| crystal | symmetry | case | theory | theoretical E_g (direct) [eV] |
|---|---|---|---|---|
| Ca4N2ClI | P-6m2 | at 4 gigapascals | HSE | 3.570 |
| M'-type LuTaO4 | - | (100) in-plane biaxial strain of -1.2% | DD-RSH-CAM | 7.220 |